At the r²SCAN+D3(BJ) level, Br substituting for Te in TlGaSeTe (R3m) (1 in 7) shows a lattice constant a of 4.096 Å, a mean distance from the doped site to its 3 nearest neighbours of 2.695 Å and a change in volume per atom of 0.304 %.